r2SCAN meta-GGA run on MgCu4Sn-type PrMgNi₄ finished: ΔHf = -0.24 eV atom⁻¹
r2SCAN meta-GGA run on Sr₅SnGe₂ [I4/mcm] finished: ΔHf = -0.73 eV atom⁻¹
r2SCAN meta-GGA run on RhPd₇Cu₄ [P1̄] finished: ΔHf = -0.03 eV atom⁻¹
r²SCAN+U run on LiFeHP₂O₇ [P1̄] finished: ΔHf = -2.21 eV atom⁻¹
r2SCAN meta-GGA run on V₃Ni₄As₄ [Pm] finished: ΔHf = -0.48 eV atom⁻¹
r2SCAN meta-GGA run on Sr₁₈La₂MgRu₉O₄₀ [C2/m] finished: ΔHf = -2.46 eV atom⁻¹
r2SCAN meta-GGA run on Ti₅InSb₂ [I4/mcm] finished: ΔHf = -0.48 eV atom⁻¹
r2SCAN meta-GGA run on TbRuB₂ [Pnma] finished: ΔHf = -0.65 eV atom⁻¹
r2SCAN meta-GGA run on ScMgAu2 [Fm-3m] finished: ΔHf = -0.78 eV atom⁻¹
r2SCAN meta-GGA run on BaPt2Cu3 [P6/mmm] finished: ΔHf = -0.31 eV atom⁻¹
r2SCAN meta-GGA run on CaAg₂Al₃ [P6/mmm] finished: ΔHf = -0.30 eV atom⁻¹
r2SCAN meta-GGA run on Pu4Cl5F4 [I4/m] finished: ΔHf = -3.06 eV atom⁻¹